Q: What does a fit to the RPA's screening (on r2SCAN's bands) give for triclinic AgZn3GaS5 [#1]?
A: The screening parameter μ is 1.28 Å⁻¹.

Q: What does r²SCAN give for a rhombohedral NiTi3S6(11-23) slab [#148]?
A: The surface energy σ is 0.47 J/m^2.

Task: estimate the r2SCAN+U result for monoclinic ScCrAsO6 [#9].
Answer: calculated density 4.78 g/cm3 and signed distance to the hull of all other phases (positive above) 62 meV/atom

Q: What does the Boltzmann equation for a metal (on r2SCAN's electron-phonon coupling, with PBEsol's spin-orbit correction) give for tetragonal TaNbSe [#129]?
A: The electron λ_mfp (300 K, r2SCAN, any SOC correction applied) is 3.3 nm, the phonon-limited electrical resistivity at 300 K (r2SCAN, including any spin-orbit correction) is 104.31 μΩ cm, the electrical resistivity of a square nanowire 8 nm wide at 300 K (r2SCAN, with any SOC correction) is 111.8 μΩ cm, the Drude relaxation time at 300 K (r2SCAN, with any spin-orbit correction) is 5.6 fs, the resistivity anisotropy ρ_max/ρ_min (r2SCAN, with any spin-orbit correction) is 3.51 and the phonon-limited resistivity at 300 K along the most conductive direction (r2SCAN, with any spin-orbit correction) is 79.44 μΩ cm.

Task: estimate the r²SCAN result for hexagonal YHfN [#187].
Answer: calculated Eg 0.00 eV

Task: estimate the r2SCAN+rVV10 result for cubic In4GeSe4 [#205].
Answer: static εr 13.4

Q: What does r2SCAN+rVV10 give for a monoclinic SbSe2(010) slab [#12]?
A: The surface energy σ is 0.35 J/m^2.

Task: estimate the r²SCAN result for a tetragonal KPtIn6(001) slab [#123].
Answer: work function 2.83 eV